Computed values

When CdMg3O4 in Pm is calculated with DFT (LDA), the hole mass (harmonic mean over directions) is 1.070 m_e.
When PtZrS4 in P2/m, No. 10 (uniaxial strain ∥ [010]: +3%, transverse dimensions constant) is calculated with PBE+D3(BJ), the hole mass (harmonic mean over directions) is 0.530 m_e, the energy relative to the unstrained cell is 8.289 meV/atom and the uniaxial stress, positive in tension is 4.698 GPa.
We ran DFT-PBE on ordered Hf0.75Ti0.25O2 in C222, No. 21 (+2% biaxial (001) strain at constant perpendicular cell length) (remark: doubtful) and found that its hole mass (harmonic mean over directions) is 2.615 m_e.
We ran DFT-PBE on double perovskite TiCa2SiO6 (biaxially strained by +4.5% in the (001) plane) and found that its hole mass (harmonic mean over directions) is 1.139 m_e.
When GaInSeTe in R3m, No. 160 is calculated with DFT-r2SCAN, the hole mass (harmonic mean over directions) is 0.191 m_e.
We ran DFT-PBE on AlScCu2O4 in P2/m, No. 10 (remark: doubtful) and found that its hole mass (harmonic mean over directions) is 1.348 m_e.
When GeSi2O6 in C222, No. 21 (biaxially strained by +1.2% in the (100) plane) is calculated with DFT-r2SCAN (remark: doubtful), the hole mass (harmonic mean over directions) is 2.742 m_e.
We ran DFT (LDA) on Sn2ZnCdO6 in R3, No. 146 and found that its hole mass (harmonic mean over directions) is 2.674 m_e.
When ordered Mg0.25Zn0.75O in P3m1, No. 156 (biaxially strained by -1.2% in the (0001) plane) is calculated with DFT-PBEsol, the hole mass (harmonic mean over directions) is 0.774 m_e, the energy relative to the unstrained cell is 2.453 meV/atom and the mean in-plane stress, positive in tension is -2.610 GPa.
When Al2NP in P-6m2, No. 187 is calculated with rev-vdW-DF2, the hole mass (harmonic mean over directions) is 1.302 m_e.
We ran DFT-PBEsol on PbCs2GeI6 in Fm-3m, No. 225 and found that its hole mass (harmonic mean over directions) is 0.072 m_e, its shear modulus (Hill average) is 9.35 GPa, its Young's modulus (Hill average) is 24.16 GPa, its elastic constant C11 is 46.59 GPa and its elastic constant C12 is 5.76 GPa.
We ran DFT-r2SCAN on α-sodium carbonate (remark: doubtful) and found that its hole mass (harmonic mean over directions) is 2.108 m_e.